Calculated properties

compound; space group; case; method; remark; result; experiment
ordered Cd0.4Zn0.6S0.8Se0.2; R3m, no. 160; at 0.5 GPa; r2SCAN+rVV10; -; theoretical VBM–CBM gap 1.70 eV; -
Si4C3Ge; Amm2; -; r2SCAN meta-GGA; -; "unit cell dimension a 3.207 Å; lattice parameter b 6.662 Å; cell length c 9.442 Å; density 3.639 g/cm³; mean distance to the closest neighbouring atom 1.957 Å"; -
orthorhombic SiSe2; -; -; rev-vdW-DF2; -; me* 0.58 m0; -
ordered YIn0.5Ga0.5S3; P-6m2, no. 187; -; r2SCAN meta-GGA; -; me* 0.21 m0; -
brannerite-type ThTi2O6; -; -; DFT (PBEsol); -; E_form -3.41 eV per atom; formation enthalpy -3095 kJ/mol (monoclinic (thorutite), 298 K)
ordered In0.5Ga0.5Sb; P3m1, no. 156; -; PET-MAD-S 1.6 (machine-learned potential); -; volume per atom 32.0 Å^3/atom; -
SnTiSe4; -; atomically thin sheet; DFT (PBE); doubtful; DOS near EF (about ±0.2 eV) 0.201 states/eV per atom; -
ScTeCl; -; atomically thin sheet, uniaxially strained by +2% along a shortest lattice vector, transverse dimensions unchanged; r2SCAN+rVV10; -; me* 0.87 m0; -